sX-LDA gives Ca4Zn2N2BiSb (I4/mmm) a density of states within about 0.4 eV of the Fermi level of 0.094 states/eV per atom.

DFT-r2SCAN gives Bi substituting for Se (site 1 of 4) in NbWSe2Te2 (Cm) (6.25% Bi) a density of states within about 0.4 eV of the Fermi level of 0.525 states/eV per atom.

vdW-DF2 predicts that the (11-20) surface of CuZnOS (P3m1) (6.6 Å film) (remark: doubtful: it includes the strain energy of another functional's geometry) has a surface energy of 0.45 J/m².

DFT-r2SCAN gives the (110) surface of Y2SiSe (I41/amd) (8.1 Å film) a work function of 3.69 eV.

DFT-PBEsol predicts that the (010) ordered Cd0.5Hg0.5S0.25Te0.75 surface (Cm) (11.2 Å film) has an electron affinity of 4.49 eV.

r2SCAN+D3(BJ) gives an ultrathin sheet of HfZrVS6 (R3) (2 layers) a cleavage energy of 0.39 J/m².

DFT-HSE06 gives a neutral S antisite on the Te site (site 3 of 3) in Pb6STe5 (P-1) (24-atom cell, from the pure elements) (remark: doubtful: it includes the strain energy of another functional's geometry) a formation energy of 0.05 eV.

vdW-DF-cx gives the (001) CrBr2 surface (P4_2/mnm) (9.4 Å film) (remark: doubtful: it includes the strain energy of another functional's geometry) a surface energy of 0.69 J/m².

r2SCAN+D4 predicts that Te substituting for Br in CuAs7PS7Br (P21/c) (1 in 4) has a substitution energy of 2.27 eV.

DFT-PBEsol predicts that the (11-20) PtNi6 surface (R-3m) (6.4 Å film) has a density of states within about 0.2 eV of the Fermi level of 1.731 states/eV per atom, a spin polarisation near the Fermi level of -73.95 % and a largest spin moment on one atom of 0.841 μB.

DFT (LDA) predicts that La3Y5S8 (R-3m) has a density of states within about 0.4 eV of the Fermi level of 0.514 states/eV per atom.

DFT-PBEsol predicts that a Rh-on-Ir substitution in LaIr2B2N (I4/mmm) (1 in 10) has a substitution energy of -0.09 eV.

PET-OMAD-S (machine-learned potential) predicts that MoIr5 (C2/m) has a formation energy of -0.18 eV per atom.

DFT-PBEsol gives KIn2F7 (Cmmm) a mean electron effective mass of 0.47 electron masses.

HISS predicts that Mn3Ga4 (R-3m) has a net magnetic moment of 1.61 μB per atom.

DFT-HSE06 predicts that CrSi (P4/nmm) has a density of states within about 0.2 eV of the Fermi level of 0.199 states/eV per atom and a mean Fermi velocity of 4.353 10⁵ m/s.

DFT-PBEsol gives the (110) IrNiGe2 surface (Pmc2_1) (9.1 Å film) a density of states within about 0.2 eV of the Fermi level of 0.492 states/eV per atom.

DFT-HSE06 gives the (11-20) MgLaPd4In2 surface (R-3m) (4.5 Å film) a work function of 3.25 eV.

DFT-r2SCAN predicts that a vanadium-on-Ti substitution in TiNi4Cu3 (Fmmm) (1 in 4) has a lattice constant a of 5.148 Å, a lattice constant b of 5.151 Å, a lattice constant c of 13.59 Å, a mean distance from the doped site to its 12 nearest neighbours of 2.494 Å and a change in volume per atom of -0.613 %.

optPBE-vdW predicts that the (11-20) Fe2Co3Ni2 surface (R3m) (6.2 Å film) (remark: doubtful: it includes the strain energy of another functional's geometry) has a surface energy of 2.42 J/m².

DFT-PBEsol gives a Bi-on-Sb substitution (site 5 of 5) in ordered GaAs0.375Sb0.625 (P1) (1 in 10) a density of states within about 0.4 eV of the Fermi level of 0.056 states/eV per atom.

DFT-PBEsol gives a neutral Ti vacancy in Ti6Al2O (Fm-3m) (36-atom cell, from the pure elements) a formation energy of 2.56 eV.

HSE12s+SOC predicts that a sheet of Ge2Sb4STe7 (Pm) (1 layer) has a calculated band gap of 0.39 eV.

TASK predicts that La2MoO5 (I4/m) has a largest spin moment on one atom of 0.617 μB.

DFT-r2SCAN gives Pt substituting for Ni (next to 4 Co and 4 Ni) in Y2Co5Ni5 (Pmmm) (1 in 10) a substitution energy of -1.25 eV.

BEEF-vdW predicts that TaNi (P4/mmm) has a density of states within about 0.4 eV of the Fermi level of 0.925 states/eV per atom.

DFT-HSE06 predicts that a Zr-on-Ti substitution in Ti2Mo2Ru (I4/mmm) (1 in 10) has a density of states within about 0.4 eV of the Fermi level of 0.423 states/eV per atom.

r2SCAN+rVV10+SOC gives Sn2PtSe6 (P-31m) a volume of 25.2 Å³ per atom.

DFT-HSE06 predicts that the (100) surface of Ti4Co (I4/m) (3.5 Å film) has a density of states within about 0.2 eV of the Fermi level of 0.639 states/eV per atom.

DFT-PBEsol gives NaLi2Ba3SbBi2 (Amm2) a hole mass (harmonic mean over directions) of 0.165 m_e, a shear modulus (Hill average) of 17.86 GPa, a Young's modulus (Hill average) of 44.30 GPa, a highest zone-centre vibration of the computed cell of 251.3 cm⁻¹, an energy of mixing from Na3Ba3SbBi2 and Li3Ba3SbBi2 in the P-62m structure of -1.238 meV/atom and a Poisson's ratio (Hill average) of 0.240.

DFT-HSE06 predicts that the (110) Ta2NbRu surface (Fm-3m) (13.5 Å film) has a work function of 4.52 eV.

DFT-PBEsol predicts that the (001) surface of CaBi2O4 (C2/m) (12.2 Å film) has a calculated band gap of 2.04 eV.